Calculated properties

| formula | space group | case | method | density of states N(E) averaged over approximately EF ± 0.2 eV [states/eV per atom] |
|---|---|---|---|---|
| La3Ni2B2N3(100) | I4/mmm | thickness t = 5.6 Å | PBE | 0.472 |
| MgAl(10-10) | R-3m | thickness t = 8.8 Å | r²SCAN | 0.398 |
| tetragonal LaC2(110) | I4/mmm | thickness t = 14.0 Å | r²SCAN | 0.310 |
| C54 TiSi2 | Fddd | - | PBEsol | 0.372 |